We ran r²SCAN on Rh4Al (space group I4/m) and found that its electron occupation of the 4d subshell per rhodium atom is 8.2, its mean energy of the filled rhodium 4d states measured from the Fermi level is -2.93 eV, its electron occupation of the 3p subshell per aluminum atom is 2.1 and its mean energy of the filled aluminum 3p states measured from the Fermi level is -3.95 eV.